| Crystal | System | Functional | Remark | Stable charge state across the a-InGaZnO4 band gap [e] |
|---|---|---|---|---|
| an O vacancy with added F near the interface of amorphous SiO2 on amorphous InGaZnO4 (model 2) | 6.6 Å into the amorphous InGaZnO4 from interface 1 | HISS | one site in one model; shallow levels aren't counted | 1 |
| O vacancy near the amorphous Al2O3/amorphous InGaZnO4 interface | 5.1 Å into the amorphous Al2O3 from interface 1, at a site bonded to 4 Al | HISS | one site in one model; shallow levels aren't counted; a nearby site is lower; a lower state of another sort isn't counted; a lower structure may be missing | 2 |